Simulation summary

orthorhombic Ir3Pd2RuSi3 [Amm2]; DFT (r2SCAN); D_calc: 12.70 g/cm3; avg. NN distance rNN: 2.392 Å; lattice parameter a: 3.779 Å; b: 10.54 Å; c-axis lattice parameter: 6.401 Å; average distance from the Ir site to its 12 nearest neighbors: 2.721 Å
O1-NiO2 [P-3m1], -1% biaxial strain in the (0001) plane; GW (G₀W₀@PBE); calculated minimum direct band gap: 1.804 eV
MoWS3Se, free-standing 2D crystal; PBE0@PBE; calculated energy band gap: 2.87 eV
monoclinic ordered GaP0.5As0.5 [Cm], [001] axis strained by +1.6%, remaining dimensions unchanged; GW (G₀W₀@PBEsol); calculated energy band gap: 1.56 eV [measured: unstrained GaP0.5As0.5 (alloy, F-43m): band gap = 2.05 eV]
Y4GaSb [R-3m]; DFT-PBEsol; electronic density of states near the Fermi level (within about 0.2 eV): 0.950 states/eV per atom
alpha-PtTi; WC; electronic density of states near the Fermi level (within about 0.2 eV): 1.013 states/eV per atom; average band velocity magnitude at EF: 3.384 10⁵ m/s
ordered InSe0.75S0.25, free-standing 2D crystal; DFT-PBE; calculated minimum direct band gap: 1.528 eV
tetragonal ordered CdSe0.5S0.5 [P-4m2], uniaxially strained by +1% along [100]; CHGNet 0.3.0+D3(BJ) (machine-learned potential); lowest optical-branch frequency at the BZ center (negative for an imaginary mode): 36.29 cm⁻¹
hexagonal AlB2N3 [P6_3/mmc]; rev-vdW-DF2; electronic density of states near the Fermi level (within about 0.4 eV): 0.385 states/eV per atom
NbVMoSi6 [P2]; DFT-PBE; electronic density of states near the Fermi level (within about 0.2 eV): 0.412 states/eV per atom
trigonal Pt2SnS6 [P-3m1]; PBE+D3(BJ); lattice parameter a: 3.605 Å; c-axis lattice parameter: 15.34 Å; D_calc: 6.746 g/cm3; avg. NN distance rNN: 2.455 Å
monoclinic Ni2Pt3Co [C2/m], (001) plane strained biaxially by +1.5%; DFT-PBEsol; lattice parameter a: 8.679 Å; b: 2.714 Å; c-axis lattice parameter: 7.381 Å; D_calc: 15.93 g/cm3; avg. NN distance rNN: 2.625 Å; shortest Pt nearest-neighbour distance: 2.624 Å